Calculated properties

AgAlCu (Imm2) by PET-OMat-S (machine-learned potential) -> enthalpy of formation -0.1 eV per atom